Crystal, System, Theory, Remark, ⁷¹Ga quadrupolar coupling constant C_Q [MHz], Quadrupolar asymmetry parameter η_Q
"InGaZnO4 (amorphous, low density, 4.75 g/cm³)", "Ga atom (neighbours O at 1.84, 1.85 and 1.86 Å; H at 1.59 Å; nearest metal Zn at 2.88 Å; 1.59 Å from the defect) at an O vacancy holding one H (charge -1; as H on metal; the missing O was bonded to 1 In and 2 Ga; nearest metals Ga at 1.6 Å, Ga at 1.8 Å, In at 2.3 Å, Zn at 3.2 Å and Zn at 3.2 Å)", r²SCAN, "such values missed their lab check; a learned potential made the glass; metals trap two of the electrons, and in HSE06 such forms are almost never as stable as charge +1", 12.9, 0.26